Calculated properties

compound & space group & theory & formation energy per atom [eV per atom] \\
\hline
lutetium cobalt tungsten oxide Lu$_{7}$CoW$_{8}$O$_{32}$ & C2, monoclinic & r2SCAN+U & -2.81 \\